β-Si3N4(0001) with 6.0 NH2 and 6.0 NH per nm², C atom (in CH5AlN; bonded to 3 H and Al) of the adsorbed product of the step N-AlMe2* + NH3 → N-AlMe(NH2)* + CH4 (earlier: AlMe3 monomer binds at N-H and loses Me as CH4), coverage 0.67 per nm² / r2SCAN on r2SCAN+rVV10 geometries (remark: the product may have lower forms) / Bader charge of C (ground state) -0.57 e / Bader charge of C (with the core hole, counting its charge) -1.31 e / adsorbate's gain of Bader electrons with the core hole (which overstates the charge transfer) 0.14
amorphous InGaZnO4 of low density (5.53 g/cm³), In atom (bonded to 4 O; 3.34 Å from the defect) at interstitial H (charge -1; as a hydroxyl; nearest metals Zn at 2.4 Å, Zn at 2.5 Å, Zn at 2.7 Å, In at 3.2 Å and Ga at 3.3 Å) / DFT (r2SCAN) (remark: such values missed their lab check, which had only other elements; a learned potential made the glass; it may ionize in a larger cell; metals trap two of the electrons, and in HSE06 such forms are almost never as stable as charge +1; includes a lasting rearrangement of the glass) / quadrupole coupling C_Q of ¹¹⁵In -282 MHz / field-gradient asymmetry η 0.33
periodically repeated stack of (100)-oriented TiO2 and GeO2 layers on a common anatase lattice, 1 and 1 cation planes in turn, stress-free, space group P21/m, the ideal anatase cell's axes / DFT-PBEsol (remark: the same calculation in r2SCAN+rVV10 missed its lab check) / soft-mode frequency along a 282 cm-1 / soft-mode frequency along b 293 cm-1 / soft-mode frequency along c 450 cm-1 / soft-mode share of the ionic permittivity along a 0.39 / soft-mode share of the ionic permittivity along b 0.56 / soft-mode share of the ionic permittivity along c 0.98
bond cleavage in adsorbed SiI2OC(CH3)(CHC(CH3)(O)) yielding the adsorbates SiIOC(CH3)(CHC(CH3)(O)) and I on the Si-terminated (011) facet of the MnP-type phase of RhSi (cell edges b < a < c) / rev-vdW-DF2 (remark: this method missed its lab check; the barrier may be too low, as DFT didn't follow the whole path) / activation barrier from the adsorbed reactant 0.37 eV
GaN(0001) surface with hydrogen adatoms, reaction GaCl3(g) + H* → GaCl2* + HCl(g) (exchange with a surface group; the molecule's Cl atom bonds to the surface group's H atom, and the rest of the molecule stays on the surface) at a surface Ga atom, θ_H = 0.75 ML, cell area 1.05 nm² / r2SCAN+rVV10 / Bader charge of the reacting H atom at the transition state -0.05 e / Bader charge of the reacting Cl atom at the transition state -0.49 e
clean (110) facet of Mo, reaction SiMe3Cl → C3H8ClSi* + H* (by C-H scission; SiMe3Cl = chlorotrimethylsilane), supercell area of 1.12 nm² / optB88-vdW//r2SCAN+rVV10 (remark: r2SCAN+rVV10 missed its lab check on barriers) / activation barrier (from the adsorbed state) 0.68 eV / transition-state energy (relative to the separated reactants) -0.08 eV
amorphous AlOF, reaction Al* + 3 F* + 2 Ga(NMe2)3(g) → Al vacancy + AlF(NMe2)2(g) + 2 GaF(NMe2)2(g) at a top Al atom (originally bonded to 4 F and 2 O), restructured surface, 1.39 nm² supercell / rev-vdW-DF2//r2SCAN+rVV10 (remark: r2SCAN+rVV10 missed its lab check on which materials etch; one site of one small amorphous model) / overall reaction energy per atom removed 5.20 eV
H2O2 adsorbate on the (0001) surface of α-quartz SiO2 with a geminal silanol coverage of 9.7 per nm², associative (non-dissociative) adsorption at 0.70 nm⁻² / r2SCAN+rVV10 / net Bader charge on the adsorbate 0.01 e / vacuum level shift on adsorption -0.23 eV
short-circuited Fe(001)/BaTiO3(001)/Fe(001) capacitor with a tetragonal P4mm film, 17 cation planes thick, ending in BaO, bcc Fe strained to fit the film, abrupt single-domain model, planes counted from the interface that the polarization points away from / r2SCAN+rVV10 (remark: not checked against measurements) / density of states at the Fermi level in cation plane 13 0.0097 per eV per cation / density of states at the Fermi level in cation plane 14 0.80 per eV per cation / density of states at the Fermi level in cation plane 15 0.0089 per eV per cation / density of states at the Fermi level in cation plane 16 0.65 per eV per cation / density of states at the Fermi level in cation plane 17 0.018 per eV per cation
gas-phase dissociation Al(CH2SiMe3)Cl2⁻ → AlCl2⁻ + CH2SiMe3 / ωB97M-V//ωB97X-D3(BJ) (remark: not checked against measurements) / dissociation energy at 0 K 2.12 eV
β-gallium(III) oxide in C2/m, vacancy–fluorine complex (Va(Ga)–F(O)), charge 0, spin 1, on the Ga site with 4 O at a mean 1.84 Å and the O site with 3 Ga at a mean 1.91 Å, about C1 symmetry, nucleus: O with 3 Ga at 1.87 to 2.01 Å, 3.18 Å from the atom with the most spin / hybrid DFT (HSE06) / isotropic ¹⁷O hyperfine coupling a -27.8 MHz / axial ¹⁷O hyperfine coupling b (A∥ = a + 2b) -40.5 MHz / net spin on the atom (in its Voronoi cell) 0.500 electrons / net s spin on the atom (in its PAW sphere) 0.010 electrons / net p spin on the atom (in its PAW sphere) 0.427 electrons
MFM capacitor at V = 0 (film: Pca21 Hf0.5Zr0.5O2 (001), both electrodes: W (110)), 8 cation layers thick, ordered alloy, bcc W strained to match the film, abrupt single-domain model, polarization referenced to cubic fluorite, top interface with all outermost cations replaced by La and 1/2 O removed per outermost cation, polarization pointing away from that interface / PBEsol with a finer k-mesh on r2SCAN+rVV10 geometries (remark: the same calculation in HSE06 missed its lab check) / electron barrier (interface that the polarization points away from) 1.97 eV / electron barrier (interface that the polarization points toward) 1.65 eV / hole barrier (interface that the polarization points away from) 2.07 eV / hole barrier (interface that the polarization points toward) 2.39 eV
a-Al2SiO5, one N2 molecule, lowest-energy solute site in one amorphous cell, centred 2.49 Å from the nearest atom of the solute-free host, minimum solute–host separation r(N–O) = 2.60 Å / rev-vdW-DF2 on r2SCAN+rVV10 geometries (remark: not checked against measurements; a learned potential made the glass; bonds of the glass change; counted from a lower form of the glass) / solution energy (from the free gas, negative if bound) 0.59 eV
gaseous RuOBr, name: bromooxoruthenium / PBE0-D3(BJ)//ωB97X-D3(BJ) (remark: not checked against measurements; a ground state's spin is unsure) / adiabatic ionization energy 9.14 eV / vertical electron affinity 1.98 eV / adiabatic electron affinity 2.49 eV
reaction Pt(MeCp)(CH3)3* → Pt(CH3)3* + (MeCp)* on Pt(111) / harmonic transition-state theory on optB88-vdW//rev-vdW-DF2 (remark: the same calculation in rev-vdW-DF2 missed its lab check on barriers) / log10 of the forward rate constant in s⁻¹ (200 °C) 8.6 / log10 of the forward rate constant in s⁻¹ (300 °C) 9.3 / log10 of the forward rate constant in s⁻¹ (400 °C) 9.8 / log10 of the backward rate constant in s⁻¹ (300 °C, per site at unit coverages) -9.5 / log10 of the reaction probability per collision from the gas (300 °C) 0.0
a-HfO2 (6.7 OH/nm²), reaction [C2H5S]* + Hf(NMe2)4 → NMe2* + [C2H5S]Hf(NMe2)3 (Hf(NMe2)4 = tetrakis(dimethylamido)hafnium) at a full inhibitor layer of ethanethiol (bound by EtSH + OH* → C2H5S* + H2O; 3.3 per nm²), supercell area of 1.19 nm² / HSE06-D3(BJ)//r2SCAN+rVV10 (remark: not checked against measurements; one patch of a glass that a learned potential made) / reaction energy (from the separated reactants to the separated products) 0.27 eV
gas-phase dissociative electron attachment e⁻ + TaCl4(OtBu) → TaCl4 + OtBu⁻ / ωB97M-V//ωB97X-D3(BJ) (remark: not checked against measurements) / thermochemical threshold energy at 0 K 2.43 eV
reaction Ru(C2H5)Cp(CO)2* → Ru(C2H4)Cp(CO)2* + H* on Ru(0001) precovered with 5.0 C2H5 per nm², A = 1.59 nm² / harmonic transition-state theory on optB88-vdW//rev-vdW-DF2 (remark: the same calculation in rev-vdW-DF2 missed its lab check on clean surfaces' barriers; the layer rearranges into a higher form than its reference, and a lower one may exist; the search may have missed a lower arrangement of the layer; may be too fast, as any rise to the separated fragments isn't counted) / log10 of the forward rate constant in s⁻¹ (200 °C) 1.5 / log10 of the forward rate constant in s⁻¹ (300 °C) 3.5 / log10 of the forward rate constant in s⁻¹ (400 °C) 5.0 / log10 of the reaction probability per collision from the gas (300 °C, if the layer doesn't block it) -5.9
Si–O bond cleavage in Si(OH)3-OSi(OH)3 (SiO2 cluster model) by acetic acid in aqueous solution, 3 additional explicit H₂O, etchant at 1 mol L⁻¹, associative reaction path / r2SCAN-D4/SMD//B3LYP-D4 (remark: this method missed its lab check; the change with temperature is unreliable) / log10 of the Eyring rate per bond in s⁻¹ (80 °C, 1 mol/L of etchant) 1.0
threefold-coordinated Si atom bonded to two N and one O, close to the Si2N2O/Si(001) interface, 3.5 Å into the amorphous Si2N2O from interface 1, total charge 0, reaction: Si• + H2 → Si-H + H / DFT (r2SCAN) (remark: one path at one site in one model; not checked against measurements) / forward barrier 0.24 eV / reverse barrier 0.08 eV / reaction energy (final less initial state) 0.16 eV
reaction Mo(C6H6)* → Mo* + C6H6* on Mo/N-terminated β-Mo2N(001) / harmonic transition-state theory on optB88-vdW//rev-vdW-DF2 (remark: the same calculation in rev-vdW-DF2 missed its lab check on barriers; DFT didn't follow the whole path) / log10 of the forward rate constant in s⁻¹ (200 °C) 6.4 / log10 of the forward rate constant in s⁻¹ (300 °C) 7.3 / log10 of the forward rate constant in s⁻¹ (400 °C) 7.9 / log10 of the backward rate constant in s⁻¹ (300 °C, per site at unit coverages) 5.9
P substituting for Co at the coincidence interface of Si-terminated CoSi2(111) with Ta-terminated WC-type TaN(0001), one solute atom per 0.86 nm², matched at 7:12 surface cells, rotated by 10.9°, TaN strained by -2.2% and -2.2% / DFT (r2SCAN) (remark: not checked against measurements; an idealized interface, with no sites tried inside the TaN; the conductor would break within itself first) / free-surface segregation energy from a substitutional site in bulk CoSi2 (negative if bound) (solute on the TaN fracture surface) -2.42 eV
Rh2Si in Pnma, Si-rich by 0.2 at.% / PBEsol + transition-state theory with r2SCAN vibrations (remark: the same calculation in r2SCAN missed its lab check on diffusion in compounds; a lower path may exist) / Arrhenius activation energy at 300 °C of the net-transport (not tracer) diffusivity of Rh (along a) 1.77 eV / log10 of the net-transport (not tracer) diffusivity of Rh in cm²/s at 100 °C (along a) -29.0 / log10 of the net-transport (not tracer) diffusivity of Rh in cm²/s at 300 °C (along a) -20.7 / log10 of the net-transport (not tracer) diffusivity of Rh in cm²/s at 400 °C (along a) -18.4
a-In–Ga–Zn–O with cation ratio In:Ga:Zn = 1:1:4, O atom (of a hydroxyl; neighbours Zn at 2.00 Å (which has 4 O), Zn at 2.03 Å (4 O), Zn at 2.08 Å (6 O); H at 1.002 Å; 1.0 Å from the defect) at interstitial H (charge +1; as a hydroxyl; nearest metals Zn at 2.4 Å, Zn at 2.4 Å, Zn at 2.5 Å, Zn at 2.7 Å and Zn at 2.8 Å) / HSE06 on r2SCAN geometries (remark: such values missed their lab check; a learned potential made the glass) / quadrupole coupling C_Q of ¹⁷O -4.59 MHz / field-gradient asymmetry η 0.35